DFT results

| Formula | Space group | Functional | Remark | avg. distance from Ba to its 4 NNs [Å] |
|---|---|---|---|---|
| rhombohedral Ba₃TiMoO₈ | No. 160 | DFT (PBEsol) | doubtful | 2.701 |